Calculated properties

formula & symmetry & functional & remark & highest-frequency Γ mode without LO–TO splitting [cm^-1] \\
\hline
ordered AlP₀.₅Sb₀.₅ & P3m1 & PBEsol & without LO-TO splitting & 411 \\